Computed values

With HSE06, we obtain for yttrium(III) sulfide (Y2S3) (R-3c) a theoretical least direct gap of 3.70 eV. When Y2S3 (monoclinic, P21/m) is measured, the band gap is 2.58 eV.
With r²SCAN+rVV10, we obtain for the (130) surface of SrMgIn2 (Cmcm) a work function of 3.32 eV.
With r2SCAN, we obtain for the AgIrNd2 (10-1) surface (P2_1/m) a surface energy of 0.89 J/m2.
Calculations on kyanite (Al2SiO5) (P-1) with r2SCAN yield a formation energy of -3.21 eV/atom. In the lab, Al2SiO5 (P-1) shows a formation enthalpy of -2594 kJ/mol (kyanite, 298 K).
With r2SCAN, we obtain for Cd3Te2S (Cc) (temperature: 300) a lattice thermal conductivity along c at 300 K by the Boltzmann equation in r2SCAN of 3.87 W/(m K).
With r2SCAN, we obtain for the (011) surface of CsAlTiO4 (Imm2) a surface energy of 0.77 J/m2.
With LDA, we obtain for praseodymium monosilicide (PrSi) (Pnma) a repulsion by spin fluctuations μₛ of 0.22.
Calculations on Nb3YO9 (P2_1/m) with r2SCAN yield a shear modulus of 84 GPa and a Young's modulus of 212 GPa.
Calculations on Sc4GaS2 (Cmcm) with r2SCAN yield a resistivity at 300 K of a square wire 8 nm wide in r2SCAN, with any correction for spin-orbit coupling of 73.3 μΩ cm, a Drude lifetime of the electrons at 300 K in r2SCAN, with any correction for spin-orbit coupling of 9.0 fs, a phonon-limited resistivity at 77 K by Ziman's formula in r2SCAN, with any correction for spin-orbit coupling of 14.54 μΩ cm, a plasma energy in r2SCAN, with any correction for spin-orbit coupling of 2.45 eV, a rise of the phonon-limited resistivity with temperature at 300 K of 0.366 % per K and a ratio of the highest to the lowest resistivity by direction in r2SCAN, with any correction for spin-orbit coupling of 3.03.
With r²SCAN+rVV10, we obtain for HgSb2 (P-3m1) a density of 8.61 g/cm³, an energy above competing phases of 41 meV/atom, a cohesive energy of 2.07 eV/atom and a states at Fermi level of 0.32 per eV per atom.
Calculations on Y11Mg9Ni4 (Cmmm) with r²SCAN, at 300 K with vibrations yield a volume at 300 K with vibrations by r2SCAN of 24.82 Å³ per atom.
With r²SCAN+rVV10, we obtain for Bi4Hg3Sb2 (P-1) a formation energy of 0.05 eV/atom.